Computed values

[MS1] Mg₂La₃In [P4/mmm], (110)-oriented surface, 11.0 Å slab (remark: doubtful: it includes the strain energy of another functional's geometry): surface energy = 0.8 J/m²
[PBEsol] MgY₂MnB [P4/mmm]: elastic Debye temperature = 394.8 K
[r²SCAN+SOC] Ta₄SnC₂As [P-6m2], W-for-Ta substitution (site 1 of 2), on 1 of 16 sublattice sites: density of states within about 0.4 eV of the Fermi level = 0.373 states/eV per atom
[LDA] Na8Cu5O10 [Cm], neutral Cu vacancy (site 2 of 3), 46-atom cell, from the pure elements (remark: doubtful: it includes the strain energy of another functional's geometry): formation energy = 0.7 eV
[HISS] NbBC [P-6m2]: density of states within about 0.4 eV of the Fermi level = 0.269 states/eV per atom
[HSE06] ScWN3 [P21/m], (001) surface, 7.5 Å film: ionization energy = 6.1 eV
[optB86b-vdW] MgZrPd₂, (110) thin film, thickness ≈ 9 Å, Sn substituted for the outermost Mg (remark: doubtful): density of states within about 0.2 eV of the Fermi level = 0.749 states/eV per atom
[r2SCAN] ringwoodite (Mg₂SiO₄), Cd-for-Si substitution, dopant: Cd, 12.5%: net spin moment of the cell = 2 μB, largest spin moment on one atom = 0.289 μB